Calculated properties

crystal & symmetry & system & theory & remark & result \\
\hline
monoclinic ZrO2 & P21/c & Nb on Zr's site, charge 0, spin 1/2, about C1 symmetry, nucleus: Zr with 7 O at 2.04 to 2.28 Å, 3.32 Å from the atom with the most spin & r2SCAN on HSE06 geometries & not checked against measurements & ⁹¹Zr quadrupole coupling constant C$_Q$ -22.6 MHz \\
ordered Hf$_{0.5}$Zr$_{0.5}$O$_2$ & Pc & silicon on the hafnium site adjacent to strontium on the hafnium site, polar orthorhombic phase, Hf and Zr in alternate (001) planes, charge -1, spin 1/2, about C1 symmetry, nucleus: Zr with 7 O at 2.06 to 2.34 Å, 2.15 Å from the atom with the most spin & r2SCAN on HSE06 geometries & this charge is never the stable one & ⁹¹Zr quadrupole coupling constant C$_Q$ 33.2 MHz; N↑ − N↓ in the atom's Voronoi cell 0.003 electrons \\